DFT results

Q: What does r2SCAN meta-GGA give for a Ga vacancy (VGa) in gallium antimonide-I (lowest-energy configuration for each charge state) (remark: not checked against measurements)?
A: The algebraically smallest eigenvalue of Pij, the elastic dipole tensor, in the -2 charge state with EF at the valence-band edge (positive if the crystal expands) is -11.8 eV, the elastic dipole tensor, middle principal component, q = -2, EF at VBM, positive if the defect expands the lattice is -5.2 eV and the maximum eigenvalue of the elastic dipole tensor Pij for q = -2 and EF = E_VBM (positive = expansive) is -5.2 eV.

Task: estimate the r2SCAN meta-GGA result for substitutional In on the Ge site at a perfect screw dislocation in germanium in Fd-3m, No. 227 (Burgers vector 1/2⟨110⟩, line along ⟨110⟩, core structure: glide set, reconstructed with a double period, one defect per 16.1 Å of line) (remark: this method missed its lab check in Si; the clean core has a lower form, which was corrected for; the clean dislocation would itself be charged).
Answer: dislocation binding energy of the defect with charge -1, positive if attractive 0.37 eV

Q: What does RPBE//r2SCAN+rVV10 give for the etch step (*O)SiF3 + HF(g) + NH3(g) → *OH + NH3(g) + SiF4(g) (HF breaking the last Si-O back bond, with NH3 as the proton's relay; once the site has reacted with 1 HF) on amorphous SiO2 slab with an areal density of 4.1 OH per nm² (one Si at the site coordinated before the step to F at 1.56, 1.57 and 1.57 Å and O at 1.59 Å, 1.45 nm² simulation cell) (remark: not checked against measurements; one patch of a glass that a learned potential made; one site of one small amorphous model; the surface is metastable, as it has a lower form)?
A: The overall reaction energy, separated reactants to separated products is -0.40 eV and the reaction energy ΔE = E(separated products) − E(separated reactants), best site found is -0.55 eV.

Q: What does RPBE give for Fe6 cluster on Ir(111) (without surface reaction) (remark: the same calculation in r2SCAN+rVV10 missed its lab check; its magnetic state differs between methods)?
A: The E_upright/heaped − E_flat is 0.91 eV.

Q: What does r2SCAN+rVV10 give for a cluster of 2 niobium atoms on adsorbate-free CoSi2(111) whose surface is a Si-Co-Si trilayer (lowest-energy geometry found, no chemical reaction with the support) (remark: this method missed its lab check)?
A: The cluster binding energy per atom vs. separated adatoms on the surface (positive = bound) is -1.23 eV, the single-atom removal energy, referenced to an isolated adatom on the surface is -2.46 eV, the energy per metal atom referenced to the bulk phase of the metal is 0.45 eV and the binding energy per atom relative to free atoms (positive = bound) is 6.31 eV.

Q: What does r2SCAN+rVV10 give for a stepped W(110) surface with a single Nb adatom at a close-packed step (remark: the slab's magnetism may be an artefact)?
A: The distance to the nearest W atom at the step's foot is 2.52 Å, the net Bader charge at the bottom of the step is 0.47 e and the absolute Hirshfeld spin magnetic moment at the base of the step is 0.00 Bohr magnetons.

Task: estimate the r2SCAN on r2SCAN+rVV10 geometries result for a surface O atom (bonded to H and 2 Ti; 0.9 Å below the adsorbate-free surface's top heavy atom) beside reacted MeSO3H (split into CH3O3S (on Ti) and H (on O)) on OH-terminated anatase TiO2(001) (4.7 terminal OH nm⁻²) (adsorbate coverage of 0.78 per nm²) (remark: the real surface's full reconstruction is left out; other products may be lower).
Answer: Q_Bader of O (ground state) -1.30 e and final-state partial charge on O from Bader analysis, including the charge of the core hole -0.82 e

Q: What does r2SCAN+rVV10//rev-vdW-DF2 give for the reaction MoOCl4* → MoOCl3* + Cl* on Si-terminated tetragonal MoSi2(112) precovered with 16.9 Si per nm² (1.24 nm² cell) (remark: the same calculation in rev-vdW-DF2 missed its lab check on clean surfaces' barriers; the surface itself rearranges; the layer rearranges into a lower form than its reference; the layer has a lower arrangement that the search missed; the barrier may be too high, as the path starts above the reactants' lowest state; the saddle has no imaginary mode on a rigid slab; counts from the reactant's rearranged layer; the saddle is mainly another motion than the bond's breaking)?
A: The energy barrier for the surface reaction from the adsorbed initial state is 0.63 eV.

Task: estimate the BEEF-vdW on rescaled rev-vdW-DF2 geometries result for subsurface S interstitial in Ru(10-11) (1.5 × 10¹⁴ S atoms/cm², most stable position in the 2.15–4.3 Å depth range) (remark: the same calculation in rev-vdW-DF2 missed its lab check on pure metals; a host atom moved far off its site).
Answer: sulfur absorption energy from H2S gas with release of H2 gas (positive = endothermic) 2.58 eV and relative energy (on-surface sulfur taken as zero) 5.41 eV

Task: estimate the RPBE result for Zn5 cluster on Ti(0001) (lowest-energy geometry found, no chemical reaction with the support) (remark: the same calculation in r2SCAN+rVV10 missed its lab check; a larger cell may hold a lower, longer shape; the slab's magnetism may be an artefact).
Answer: cluster binding energy per atom vs. separated adatoms on the surface (positive = bound) 0.04 eV, single-atom removal energy, referenced to an isolated adatom on the surface 0.02 eV, energy per metal atom referenced to the bulk phase of the metal -0.48 eV, binding energy per atom relative to free atoms (positive = bound) 1.22 eV and fragmentation energy, N → 3 + 2 atoms, both fragments adsorbed 0.00 eV

Task: estimate the harmonic transition-state theory on RPBE//rev-vdW-DF2 result for the reaction Al(CH3CH(CH2)CH3)(Me-amd)* → Al(Me-amd)* + CH3CH(CH2)CH3* on Al/Ru-terminated RuAl(110) (Me-amd: N,N'-dimethylacetamidinate).
Answer: base-10 logarithm of the forward reaction rate constant in s⁻¹ at 200 °C 13.0, base-10 logarithm of the forward reaction rate constant in s⁻¹ at 300 °C 13.1, base-10 logarithm of the forward reaction rate constant in s⁻¹ at 400 °C 13.1 and log10 of the reverse reaction rate per site in s⁻¹ at unit coverages and 300 °C 7.7

Q: What does HSE06 hybrid DFT give for a Pd substitutional on Si (PdSi) in zincblende Si0.5Ge0.5 (an ordered alloy, charge +1, spin 1/2, about C3v symmetry, nucleus: Si with 4 Ge at 2.40 Å, 10.02 Å from the atom with the most spin, mean of 3 alike) (remark: sensitive to the k-mesh; rough, as it's sensitive to the k-mesh; the isotropic part lacks core polarization)?
A: The weakest principal silicon-29 hyperfine coupling is -1.71 MHz, the ²⁹Si principal hyperfine coupling constant (intermediate in magnitude) is -1.79 MHz and the ²⁹Si A-tensor eigenvalue of greatest magnitude is -5.07 MHz.